First-principles data

With BEEF-vdW, we obtain for a neutral In-on-Pd antisite (site 3 of 3) in Ca2Pd4InSb3 (P-4m2, no. 115) (30-atom cell, μi = μi(pure element)) (remark: doubtful: it includes the strain energy of another functional's geometry) a formation energy E_f of 1.85 eV. Calculations on a neutral Nb-on-Te antisite in Nb2Te (P4/nmm, no. 129) (24-atom host supercell, Te-rich regime) with rVV10 yield a formation energy E_f of 2.60 eV.